Q: What does DFT (r2SCAN) give for ScHf₃Pt₂ (Pmc2₁, #26)?
A: The maximum ρλ over the transport axes is 39.9 ×10⁻¹⁶ Ω m².

Q: What does DFT (r2SCAN) give for Y3CuZn2 (Cmmm)?
A: The imaginary dielectric function ε2 (interband only) at 0.5 eV is 45, the imaginary dielectric function ε2 (interband only) at 0.75 eV is 23, the imaginary dielectric function ε2 (interband only) at 1 eV is 21, the imaginary dielectric function ε2 (interband only) at 1.25 eV is 17, the imaginary dielectric function ε2 (interband only) at 1.5 eV is 15 and the imaginary dielectric function ε2 (interband only) at 2 eV is 14.

Task: estimate the DFT (r2SCAN) result for ScMgNiRh (F4̄3m, #216).
Answer: DOS at EF 0.37 per eV per atom

Task: estimate the r2SCAN+rVV10 result for RhV₃S₈ (C2, #5).
Answer: m(Rh) -0.05 μB

Task: estimate the r2SCAN+U result for Ra₂NiPoO₆ (R3̄m, #166).
Answer: enthalpy of formation -1.91 eV per atom

Q: What does DFT (r2SCAN) give for La₂Ce₃AcN₆ (C2/m, #12)?
A: The electron occupation of the 2p subshell per nitrogen atom is 3.9 and the occupied N 2p band center relative to the Fermi level is -2.55 eV.

Task: estimate the DFT (r2SCAN) result for ReGa4 (Im-3m).
Answer: unscreened Drude plasma energy 4.10 eV, lowest bulk plasmon energy 14.68 eV, solar absorptance at zero transmittance 59 %, luminous transmittance of a 10 nm thick film 50 % and average interband contribution to Im(ε) in the 800–2500 nm range 9.1

Task: estimate the DFT (r2SCAN) result for YGaGe (I4₁md, #109).
Answer: R at λ = 450 nm 47 %, R at λ = 550 nm 53 %, R at λ = 633 nm 57 % and R at λ = 650 nm 57 %

Q: What does DFT (r2SCAN) give for TmNiSi₂ (Cmcm, #63)?
A: The imaginary dielectric function ε2 (interband only) at 3 eV is 14 and the imaginary dielectric function ε2 (interband only) at 5 eV is 9.6.

Task: estimate the DFT (r2SCAN) result for CaAu₃Al₂ (Pnma, #62).
Answer: electron occupation of the 5d subshell per gold atom 9.7, occupied Au 5d band center relative to the Fermi level -5.26 eV, electron occupation of the 3p subshell per aluminum atom 2.7 and occupied Al 3p band center relative to the Fermi level -3.78 eV

Task: estimate the DFT (r2SCAN) result for Hf₆N (P3̄1m, #162).
Answer: average interband contribution to Im(ε) in the 800–2500 nm range 36

Q: What does r2SCAN + SOC give for RbTlCdBr₄ (P2₁/m, #11)?
A: The spin splitting ΔEVB is 0.00 meV, the valence-band spin-splitting coefficient α is 0.00 eV Å, the conduction-electron spin splitting is 0.00 meV and the k-linear conduction-band spin-splitting coefficient is 0.00 eV Å.

Task: estimate the r2SCAN+rVV10 result for RbAgZrCl6 (P-31c).
Answer: average net Bader charge per Rb atom 0.89 e, average net Bader charge per Ag atom 0.64 e, average net Bader charge per Zr atom 2.47 e and average net Bader charge per Cl atom -0.67 e

Task: estimate the r2SCAN + SOC result for NaTl2InBr4 (P2/m).
Answer: spin splitting ΔEVB 0.00 meV, valence-band spin-splitting coefficient α 0.00 eV Å, conduction-electron spin splitting 0.00 meV and k-linear conduction-band spin-splitting coefficient 0.00 eV Å

Q: What does DFT (r2SCAN) give for CaVO(AsO4) (P21)?
A: The elastic stiffness constant C11 is 178 GPa, the elastic stiffness constant C12 is 62.8 GPa, the elastic stiffness constant C13 is 46.6 GPa, the elastic stiffness constant C22 is 202 GPa, the elastic stiffness constant C23 is 43.0 GPa and the elastic stiffness constant C33 is 101 GPa.

Task: estimate the r2SCAN+U result for BaCuV₂O₇ (Pnma, #62).
Answer: enthalpy of formation -2.38 eV per atom

Task: estimate the DFT (r2SCAN) result for Ca₆Au₂Ga (Fmmm, #69).
Answer: first-neighbor distance r(Ca–Au) 3.06 Å and first-neighbor distance r(Ca–Ga) 3.14 Å

Task: estimate the DFT (r2SCAN) result for Ta₄GeB (P4/mcc, #124).
Answer: elastic shear modulus 148 GPa, Young modulus 365 GPa, Poisson ratio 0.24, calculated density 14.8 g/cm3, K 232 GPa and universal elastic anisotropy index 0.09

Q: What does DFT (r2SCAN) give for ZrFeAs (I4/mmm, #139)?
A: The total magnetic moment per atom is 0.82 Bohr magnetons per atom.

Q: What does r2SCAN shifted to the HSE06 gap give for rhombohedral double perovskite Ba₂BiSbO₆?
A: The ordinary-ray index of refraction at a wavelength of 589 nm is 2.24 and the RI at 589 nm (along c) is 2.21.

Q: What does DFT (r2SCAN) give for LiTlF4 (I41/a)?
A: The hole eff. mass (ab plane) is 12 m_0 and the hole effective mass along [001] is 6.0 m_0.

Task: estimate the DFT (r2SCAN) result for PtGaF₆ (P1̄, #2).
Answer: atomic volume 12.3 A^3/atom

Q: What does r2SCAN shifted to the HSE06 gap give for Ca4CrN4 (Pnma)?
A: The computed absorption onset relative to the band gap is 0.19 eV, the lowest photon energy with direct absorption coefficient α_dir ≥ 10 μm⁻¹ is 3.22 eV, the linear absorption coefficient (direct transitions, 589 nm) is 0.00 per μm and the ideal solar cell efficiency η (thickness L = 0.5 μm, direct absorption) is 10.6 %.

Task: estimate the DFT (r2SCAN) result for TiFe₄In (F4̄3m, #216).
Answer: Fe–Fe nearest-neighbor distance 2.44 Å, first-neighbor distance r(Fe–In) 2.87 Å and first-neighbor distance r(Ti–Fe) 2.87 Å